Simulation summary

[r2SCAN] cubic Ti2ReIr [Fm-3m]: net magnetization = 0.00 μB/atom
[PBEsol] tetragonal YFe2Ge2 [I4/mmm]: formation energy = -0.53 eV atom⁻¹
[r²SCAN+U] CaCu3SnTc3O12 [R-3]: rigidity modulus = 98 GPa, Young's modulus of elasticity = 257 GPa
[r²SCAN+DMFT at 600 K, paramagnetic] tetragonal Ba3Sc2V2P2O5 [I4/mmm], double counting: following, bands: r2scan, kelvin: 600: paramagnetic DMFT band gap = 0.0 eV, long-lived local magnetic moment (DMFT) = 1.12 Bohr magnetons, DMFT local moment μ_loc (instantaneous) = 2.11 Bohr magnetons